Calculated properties

compound, method, average DOS within approximately ±0.2 eV of the Fermi level [states/eV per atom], Fermi-surface average of v_F [10⁵ m/s]
AlB2-type tantalum diboride, LDA+SOC, 0.329, 8.574